| crystal | space group | case | functional | bulk modulus B [GPa] |
|---|---|---|---|---|
| Pt4Cd3Al | I4/mmm | on the lattice of Pt4Zn3Al | r²SCAN | 337 |
| SrGaB2O6 | No. 148 | - | MACE-MPA-0 (machine-learned potential) | 104 |